First-principles data

transition-state theory on r2SCAN+rVV10 (no better than guessing on published processes) predicts that the initial uptake of tetrakis(dimethylamido)molybdenum with no inhibitor on bare W(110) versus amorphous Si3N4 with 4.3 NH2 and 4.3 NH per nm² (precursor supplied at 10 Pa) (remark: this method missed its lab check on sticking probabilities; first steps on ideal surfaces, not a film's selectivity; one patch of a glass that a learned potential made; the reference surface relaxed to a lower form; the slab has a lower form; this approach missed its lab check on selectivity; uptake on W(110) may be too high) has a log10 of the uptake rate on W(110) over that on Si3N4 (150 °C) of 5.5, a log10 of the uptake rate on W(110) over that on Si3N4 (250 °C) of 5.7 and a log10 of the uptake rate on W(110) over that on Si3N4 (350 °C) of 5.9.